{"formula": "MnFeCo2", "sg": "I-4m2", "xc": "GGA-PBEsol", "remark": "doubtful", "bulk modulus K [GPa]": 197}
{"formula": "Sc2Ag3Ga2", "sg": "C2/m", "case": "Si_Ga, substitution level 1/8", "xc": "HSE06", "electronic DOS in a window of about ±0.4 eV centered on the Fermi energy [states/eV per atom]": 0.430}
{"formula": "NiGa2O4", "sg": "Imma", "xc": "GGA-PBEsol", "remark": "not the ground state", "largest atomic spin magnetic moment [Bohr magnetons]": 1.556}
{"formula": "Sc2TiSnN", "sg": "P4/mmm", "case": "Fe_Sn, 25% Fe doping", "xc": "PBEsol+DMFT", "max. long-lived d moment (PM state) [Bohr magnetons]": 0.327, "maximum short-time (τ = 0) d-shell moment [Bohr magnetons]": 1.871}
{"formula": "wolframite-type magnesium wolframate", "case": "In_W, substitution level 1/4", "xc": "LDA", "total magnetic moment per cell [Bohr magnetons]": 3, "largest atomic spin magnetic moment [Bohr magnetons]": 0.573}
{"formula": "Ca2CdCuO4", "sg": "Cmmm", "xc": "r²SCAN", "calculated band-gap energy [eV]": 0.00}
{"formula": "Cd5STe4", "sg": "Cm", "case": "(010) surface, 4.5 Å film", "xc": "N12", "remark": "doubtful: it includes the strain energy of another functional's geometry", "surface formation energy [J m-2]": 0.13}
{"formula": "Mn3SnN", "sg": "Cmcm", "xc": "GGA-PBEsol", "atomic volume [Å3/atom]": 12.1}
{"formula": "V3W5", "sg": "Im-3m", "case": "Hf_V, substitution level 1/12", "xc": "r²SCAN", "electronic DOS in a window of about ±0.4 eV centered on the Fermi energy [states/eV per atom]": 0.671}
{"formula": "Fe3Te4", "sg": "R-3", "case": "Cl_Te (3-fold site), substitution level 1/16", "xc": "GAM", "electronic DOS in a window of about ±0.4 eV centered on the Fermi energy [states/eV per atom]": 0.842, "electron spin polarization in an energy window around E_F [%]": -22.32, "total magnetic moment per cell [Bohr magnetons]": 29.71, "largest atomic spin magnetic moment [Bohr magnetons]": 2.754}
{"formula": "Na2FeSe2", "sg": "Ibam", "case": "neutral V_Na, 30-atom simulation cell", "xc": "r²SCAN", "remark": "not the ground state", "total magnetic moment per cell [Bohr magnetons]": 25, "largest atomic spin magnetic moment [Bohr magnetons]": 3.574}
{"formula": "TaPd2Cu", "sg": "I4/mmm", "case": "(100) surface, 7.7 Å film", "xc": "HSE06", "remark": "doubtful: it includes the strain energy of another functional's geometry", "surface formation energy [J m-2]": 2.20}
{"formula": "LaFAt2", "sg": "R3m", "case": "sheet, 2L", "xc": "HSE06+D3", "remark": "doubtful: the result may have an error that comes from the set-up or the analysis", "electron affinity [eV]": 3.22}
{"formula": "TiNbWAl5", "sg": "P4/mmm", "case": "Ga_Al (next to 6 Al, 2 Nb, 2 Ti and 2 W), substitution level 1/20", "xc": "HSE06", "electronic DOS in a window of about ±0.4 eV centered on the Fermi energy [states/eV per atom]": 0.387}
{"formula": "TiS3 (titanium trisulphide)", "sg": "P21/m", "case": "Rh_Ti, substitution level 1/8", "xc": "HSE06+D3(BJ)", "calculated width of the largest electronic gap close to E_F [eV]": 1.034, "calculated E_LUMO − E_HOMO [eV]": 0.000, "measured": "undoped TiS3 (P21/m): band gap 1.3 eV"}
{"formula": "VMo3Ga2C2", "sg": "P3m1", "case": "neutral C_Ga (next to 6 Ga and 6 Mo), 32-atom simulation cell", "xc": "r²SCAN", "average outward displacement of the defect's nearest neighbors [Å]": -0.026, "maximum displacement of a host atom from its unrelaxed position [Å]": 0.101}